DFT results

r2SCAN+D3(BJ) gives Al2NP (P3m1) a computed Eg of 0.00 eV.